{"formula": "VW3Cr2", "sg": "P4/mmm", "xc": "r²SCAN", "resistivity times mean free path along worst axis [×10⁻¹⁶ Ω m²]": 9.41}
{"formula": "Cr2Ni5Rh5", "sg": "C2/m", "xc": "r2SCAN with spin–orbit coupling", "magnetic anisotropy constant [MJ/m³]": 1.34, "magnetic anisotropy energy [meV per magnetic atom]": 0.18}
{"formula": "CaLaRh4Sn2", "sg": "P-6m2", "xc": "r²SCAN", "elastic constant (C11) [GPa]": 159, "elastic constant (C12) [GPa]": 71.2, "elastic constant (C13) [GPa]": 39.2, "elastic constant (C33) [GPa]": 83.2, "elastic constant (C44) [GPa]": 26.3}
{"formula": "La3Ni8Sn", "sg": "R3m", "xc": "r²SCAN", "electrons per atom (filled shells, La 5d)": 2.7, "band centre from the Fermi level (filled shells, La 5d) [eV]": -2.90, "electrons per atom (filled shells, La 4f)": 0.3, "band centre from the Fermi level (filled shells, La 4f) [eV]": -1.85, "electrons per atom (filled shells, Ni 3d)": 8.8, "band centre from the Fermi level (filled shells, Ni 3d) [eV]": -1.84}
{"formula": "CsBeUN3", "sg": "P21/m", "xc": "HSE06", "calculated band gap [eV]": 2.59}
{"formula": "V2WZn", "sg": "P4/mmm", "xc": "r²SCAN", "bulk modulus [GPa]": 169}
{"formula": "TiMoGaC", "sg": "P63mc", "xc": "r²SCAN", "formation energy [eV/atom]": -0.57}
{"formula": "LaRh3Pt2", "sg": "P6/mmm", "xc": "r²SCAN", "plasma frequency [eV]": 4.79, "rms Fermi velocity [×10⁵ m/s]": 4.62, "resistivity times mean free path [×10⁻¹⁶ Ω m²]": 10.7, "lowest plasma frequency [eV]": 4.47, "highest plasma frequency [eV]": 5.38, "resistivity times mean free path along best axis [×10⁻¹⁶ Ω m²]": 8.68}
{"formula": "La7Pd17P12", "sg": "C2/m", "xc": "r²SCAN", "bulk modulus [GPa]": 133}
{"formula": "Mo2Ni3Ge", "sg": "P63/mmc", "xc": "r²SCAN", "plasma frequency [eV]": 1.95, "rms Fermi velocity [×10⁵ m/s]": 1.60, "resistivity times mean free path [×10⁻¹⁶ Ω m²]": 22.6, "lowest plasma frequency [eV]": 1.90, "highest plasma frequency [eV]": 2.05, "resistivity times mean free path along best axis [×10⁻¹⁶ Ω m²]": 22.3}
{"formula": "Sr2Zn4In3Al", "sg": "P-4m2", "xc": "r²SCAN", "electrons per atom (filled shells, Al 3p)": 2.8, "band centre from the Fermi level (filled shells, Al 3p) [eV]": -2.62}
{"formula": "Y5Pt2", "sg": "C2/c", "xc": "r²SCAN", "nearest neighbours (Y–Pt) [Å]": 2.79}
{"formula": "Ba2MnInTe5", "sg": "Cmc21", "xc": "r2SCAN+rVV10", "electrons per atom (filled shells, In 5p)": 1.8, "electrons per atom (filled shells, Te 5s)": 1.8, "band centre from the Fermi level (filled shells, Te 5s) [eV]": -10.38, "electrons per atom (filled shells, Te 5p)": 4.9, "band centre from the Fermi level (filled shells, Te 5p) [eV]": -1.86}
{"formula": "NaCuBr4", "sg": "P21/c", "xc": "r2SCAN+rVV10", "electron mass within layers [m_e]": 1.4, "electron density of states mass [m_e]": 1.1, "effective density of conduction states at 300 K [per cm³]": 2.7e+19, "distance to the next conduction band [eV]": 0.50, "hole mass [m_e]": 2.4, "hole mass within layers [m_e]": 4.4}
{"formula": "Zr2AuGa3", "sg": "Cm", "xc": "r²SCAN", "colour CIELAB (L*)": 76, "colour CIELAB (a*)": -1, "colour CIELAB (b*)": 0.00, "colour CIELAB (C*)": 1}
{"formula": "MnTaMoO6", "sg": "P42nm", "xc": "r²SCAN", "mean spins with what they induce (Mn) [μB]": 4.71, "mean spins with what they induce (Mo) [μB]": 1.02}
{"formula": "Ag2HgF5", "sg": "C2/c", "xc": "r²SCAN", "states at Fermi level with spin-orbit coupling [per eV per atom]": 0.11}
{"formula": "Cs2Ac2ZrSe6", "sg": "C2/m", "xc": "r2SCAN+rVV10", "electrons per atom (filled shells, Cs 5p)": 6.0, "band centre from the valence band top (filled shells, Cs 5p) [eV]": -7.90, "electrons per atom (filled shells, Ac 6d)": 1.8, "electrons per atom (filled shells, Ac 5f)": 0.5, "band centre from the valence band top (filled shells, Ac 5f) [eV]": -2.18, "electrons per atom (filled shells, Zr 4d)": 2.5}
{"formula": "Ti8NbBi2", "sg": "C2/m", "xc": "r²SCAN", "volume [Å³/atom]": 18.7}
{"formula": "Cu9Au2Zn", "sg": "P4/mmm", "xc": "r²SCAN", "states at the Fermi level per eV per atom of its element (Cu 3d)": 0.095, "states at the Fermi level per eV per atom of its element (Au 5d)": 0.086, "states at the Fermi level per eV per atom of its element (Zn 3d)": 0.009}
{"formula": "FrCoTaO2F4", "sg": "C2", "xc": "r2SCAN+U", "mean Bader charge (Fr) [e]": 0.95, "mean Bader charge (Co) [e]": 1.55, "mean Bader charge (Ta) [e]": 3.08, "mean Bader charge (O) [e]": -1.22, "mean Bader charge (F) [e]": -0.79}
{"formula": "YSc2MgAu4", "sg": "R-3m", "xc": "r²SCAN", "colour CIELAB (L*)": 77, "colour CIELAB (a*)": 2, "colour CIELAB (b*)": 11, "colour CIELAB (C*)": 11}
{"formula": "Zr2WMn3", "sg": "R-3m", "xc": "r²SCAN", "site moments (Zr) [μB]": -0.59, "site moments (W) [μB]": -0.57, "site moments (Mn) [μB]": 2.28}
{"formula": "ordered MgIn0.8Al0.2", "sg": "P4/mmm", "xc": "r²SCAN", "colour CIELAB (L*)": 91, "colour CIELAB (a*)": -4, "colour CIELAB (b*)": -5, "colour CIELAB (C*)": 7}
{"formula": "Na2Mg2RuH8", "sg": "Pbam", "xc": "r2SCAN with spin–orbit coupling", "valence spin splitting [meV]": 0.00, "valence spin splitting coefficient α [eV Å]": 0.00, "conduction spin splitting [meV]": 0.00, "conduction spin splitting coefficient α [eV Å]": 0.00}
{"formula": "NiS6Br2", "sg": "P-1", "xc": "r2SCAN with spin–orbit coupling", "r2SCAN gap with the coupling [eV]": 0.81}
{"formula": "C16H16Cl2N2O3", "sg": "P-1", "xc": "r2SCAN+rVV10", "electrons per atom (filled shells, N 2p)": 3.4, "band centre from the valence band top (filled shells, N 2p) [eV]": -5.27, "electrons per atom (filled shells, Cl 3p)": 5.1, "band centre from the valence band top (filled shells, Cl 3p) [eV]": -3.47}
{"formula": "Cu5IrCl12", "sg": "C2/m", "xc": "r2SCAN+U+rVV10", "states at the Fermi level [per eV per atom]": 0.27}
{"formula": "CaZn5Al7", "sg": "Imm2", "xc": "r²SCAN", "reflectance (450 nm) [%]": 80, "reflectance (550 nm) [%]": 81, "reflectance (633 nm) [%]": 82, "reflectance (650 nm) [%]": 82}
{"formula": "FrVI3", "sg": "P63/mmc", "xc": "r2SCAN+U+rVV10 shifted to the HSE06 gap", "refractive index at 589 nm (across c)": 2.03, "refractive index at 589 nm (along c)": 2.06}
{"formula": "C28H22N2O18Sm2", "sg": "P-1", "xc": "r2SCAN+rVV10", "elastic constant (C45) [GPa]": -15.7, "elastic constant (C46) [GPa]": 3.6, "elastic constant (C56) [GPa]": -8.7}
{"formula": "KTl2Co2F7", "sg": "C2", "xc": "r2SCAN+U", "volume [Å³/atom]": 15.3}